| Crystal | Symmetry | System | Functional | Remark | Emission peak energy for radiative electron capture in charge state 0 [eV] |
|---|---|---|---|---|---|
| HfZrO4 | P-1 | Y on Hf's site, an ordered alloy | r2SCAN with HSE06 band edges + a polaron self-interaction correction | a charge may not be stable; such peaks were too low in GaN; this method missed its lab check on levels | 3.63 |